Crystal	Symmetry	Case	Method	Result
HfMn6Ga6	P6/mmm	on the lattice of HfMn6Sn6	PBEsol	mean nearest-neighbour (NN) spacing 2.668 Å; Ga-site bond distance averaged over the first neighbor shell 2.906 Å
Mn2AsCl	P4mm	+1.5% shear strain between [110] and [001]	rev-vdW-DF2	mean nearest-neighbour (NN) spacing 2.425 Å; minimum first-shell distance around As 2.452 Å; longest As–neighbour distance in the first coordination sphere 2.455 Å
PtWSe$_{4}$	P2/m, monoclinic	in the unit cell of PtWS$_{4}$	rev-vdW-DF2	mean nearest-neighbour (NN) spacing 2.499 Å; mean distance d$_{avg}$ of the 3 nearest atoms from the Se site 2.512 Å
α-NaOH	Cmcm, orthorhombic	-4.5% axial strain along [010] at fixed cross-section	PBE	mean nearest-neighbour (NN) spacing 1.417 Å; minimum first-shell distance around Na 2.306 Å; longest Na–neighbour distance in the first coordination sphere 2.446 Å
NbSSe	P-6m2	+3% uniaxial strain along [0001], other dimensions held	PBE+D3(BJ)	mean nearest-neighbour (NN) spacing 2.522 Å; minimum first-shell distance around Nb 2.464 Å; longest Nb–neighbour distance in the first coordination sphere 2.602 Å
Ge$_{2}$TeSe	R3m, rhombohedral	(0001) plane strained biaxially by -3%, remaining dimensions unchanged	PBEsol	mean nearest-neighbour (NN) spacing 2.712 Å; minimum first-shell distance around Ge 2.645 Å; longest Ge–neighbour distance in the first coordination sphere 3.022 Å
InSc$_{2}$N$_{3}$	P$\bar{3}$m1, trigonal	(0001) plane strained biaxially by +1.6%, remaining dimensions unchanged	PBE	mean nearest-neighbour (NN) spacing 2.291 Å; minimum first-shell distance around Sc 2.272 Å; longest Sc–neighbour distance in the first coordination sphere 2.305 Å
MgLaScO$_{4}$	I4mm, tetragonal	in the unit cell of MgLaLuO$_{4}$	r2SCAN	mean nearest-neighbour (NN) spacing 1.990 Å; mean distance d$_{avg}$ of the 5 nearest atoms from the Sc site 2.332 Å